Calculated properties

Y2Pt2O7 [Fd-3m] by r2SCAN, Reuss's bound at 300 K -> bulk modulus in the Reuss approximation at T = 300 K from the r2SCAN meta-GGA 204.4 GPa
LaSbSiO$_{6}$ [P-6c2, hexagonal] by r2SCAN, Reuss's bound at 300 K -> bulk modulus in the Reuss approximation at T = 300 K from the r2SCAN meta-GGA 156.2 GPa